ωB97M-V/C-PCM//B3LYP-D4 run on the aqueous cleavage of the Si-Cl bond of SiCl2(OH)-Cl by OH⁻, 3 further explicit waters, etchant at 1 mol/L, associative path (remark: this method missed its lab check) finished: free energy of the pre-reaction complex with respect to the isolated reactants at 25 °C = -58.6 kJ/mol, G_rel of the 1st TS (forming Si–O bond, 25 °C, zero at separated reactants) = -4.2 kJ/mol, G_rel of the intermediate (adduct, 25 °C, separated reactants as reference) = -5.5 kJ/mol, Gibbs energy change from the separated reactants to transition state 2 (Si–Cl bond scission accompanied by 3 hydrogen transfers) at 25 °C = -1.8 kJ/mol, free energy of the product complex with respect to the isolated reactants at 25 °C = -149.1 kJ/mol
r2SCAN meta-GGA run on N on O's site in amorphous InGaZnO4 (cooled at 3 K/ps), at an O site originally bonded to Ga at 1.88 Å, Zn at 2.02 Å, Zn at 2.10 Å, In at 2.29 Å (remark: a learned potential made the glass; not checked against measurements, and a related check on crystals missed; the RPA puts such levels lower in energy; one site in one model; includes a lasting rearrangement of the glass) finished: (1+/1-) CTL below the CBM = 0.30 eV
PBEsol + a wind-force scattering model run on Al3Ta [I4/mmm], jump of one host Ta atom into a neighboring Ta vacancy, 3.84 Å jump with fractional vector 0, -1, 0, D022 structure (remark: the same calculation in r2SCAN missed its lab check; the scattering model may not suit this case; may be far off, as the crystal has few carriers; another atom leaves its site on the way; its sign is often wrong in transition metals) finished: electron-wind coefficient K = Z*_wind ρ for current along the jump (negative for a push along the electron flow) = -543 μΩ cm
PBEsol ΔSCF on r2SCAN geometries run on wurtzite GaN [P63mc], Al on Ga's site next to interstitial H, charge +1, atom: Al with 4 N at 1.87 to 1.90 Å, part of the defect (remark: such values missed their lab check, which had only other elements) finished: Al 2p core-level binding energy shift relative to substitutional Al on the Ga site in charge state 0 = 0.38 eV
a collision-limit estimate on ωB97M-V//PBE0-D3(BJ) run on the gas-phase reaction AgCl(NCMe) → AgCl + MeCN, NCMe: acetonitrile (remark: not checked against measurements) finished: upper bound on log10(k∞/s⁻¹) at 200 °C = 5.6, upper bound on log10(k∞/s⁻¹) at 300 °C = 7.6, upper bound on log10(k∞/s⁻¹) at 400 °C = 9.1
LDA + Landauer transport run on Mn in the Σ = 5 (210) symmetric tilt boundary of fcc Ir, tilt axis [001], substituting for Ir, 3.03 solute atoms per nm² (remark: the same calculation in r2SCAN missed its lab check on pure metals' clean boundaries; what a magnetic solute adds depends strongly on the functional; may not be converged) finished: spin-up specific resistance = 1.03 fΩ m², spin-down resistance-area product = 1.13 fΩ m²
ωB97M-V//ωB97X-D3(BJ) run on gas-phase dissociative ionization e⁻ + BMe(NEtMe) → BMe⁺ + NEtMe + 2 e⁻ (remark: not checked against measurements) finished: thermochemical threshold Eth(0 K) = 12.78 eV
rev-vdW-DF2//r2SCAN+rVV10 run on Si(111) with a full layer of H, one on each top Si atom, etch step Cl(g) → Cl (on the site's own Si), with the surface's Si-Si (the named bond) parted (the first reaction of Cl• near the Si-Si back bond of (*Si)2SiCl2; once the site has reacted with 1 HCl), 1.15 nm² cell (remark: not checked against measurements; the path was followed in a higher electronic state; without the halogen atom's spin-orbit coupling) finished: ΔE_rxn (separated reactants → product) = -1.76 eV
B3LYP-D4/C-PCM run on first transition state in the aqueous cleavage of the Si-N bond of Si(OH)3-NH2 (a cluster model of silicon nitride) by water (helped by acetic acid), 3 further explicit waters, etchant at 1 mol/L, associative path; at this point: Si-O forms and H transfer finished: length of the Si–N bond to the leaving group = 1.885 Å, modulus of the imaginary frequency ωi = 128 1/cm, length of the forming Si–O bond = 2.326 Å, bond angle between the attacking and departing groups = 178 °
r2SCAN meta-GGA run on tetragonal PbTiO3 [No. 99], substitutional Al impurity at the Pb site finished: Q_Bader(Al), q = +1 = 2.56 e
r2SCAN+rVV10 run on polar orthorhombic (Pca21) HfO2, (111) film at +3% biaxial strain, single domain, axis 1 the long one and 3 along the polarization as counted from fluorite finished: clamped-ion piezoelectric stress constant e33 = 0.59 C m⁻², internal-strain term of e33 = -2.39 C m⁻², frozen-ion elastic constant C33 = 432 GPa
ωB97M-V//ωB97X-D3(BJ) run on gaseous Si(NH2)(OMe)3, name: aminotrimethoxysilane finished: proportion of N 2p character in the vertically ionised molecular orbital = 67 %, proportion of O 2p character in the vertically ionised molecular orbital = 26 %, root-mean-square (RMS) radius of the orbital from which the electron is removed in vertical ionization = 1.7 Å
DFT-LDA run on zincblende Al0.67Sc0.33N with 2.08% Gd cation substitution, stress-free, one quasi-random Al31Sc16GdN48 cell (remark: not checked against measurements) finished: unit-cell parameter a = 4.514 Å
r2SCAN meta-GGA run on PdSi [No. 62], glide by [100] on the (010) slip plane, between atomic planes 1.72 Å apart, axes b < a < c (remark: not checked against measurements) finished: unstable stacking fault energy γ_usf with relaxation only normal to the slip plane = 1270 mJ/m², fractional slip displacement at the energy maximum, relaxed only along the plane normal = 0.31, peak restoring shear stress from the GSFE curve, normal-only relaxation = 13.61 GPa
HSE06 ΔSCF run on a-Al2O3 on a-In3GaZn2O8, O atom (bonded to 3 Al at 1.79 to 1.82 Å; 2.4 Å from the defect's centre; 5.0 Å into the amorphous Al2O3 from the interface) at an O vacancy (charge +2; 4.2 Å into the amorphous Al2O3 from the interface) in a stack (remark: atoms' shifts narrowly missed their lab check; one small model of the interface; includes a wider rearrangement of the stack; includes this model's interface dipole) finished: O 1s binding energy shift relative to the average inside the defect-free amorphous In3GaZn2O8 = 1.97 eV
r2SCAN with semicore states run on amorphous In-Ga-Zn oxide (In:Ga:Zn = 3:1:2), Ga atom (bonded to 4 O at 1.80 to 1.91 Å), defect-free, quenched sample 6 (remark: such values missed their lab check; a learned potential made the glass) finished: nuclear quadrupole coupling constant C_Q of ⁷¹Ga = 27.6 MHz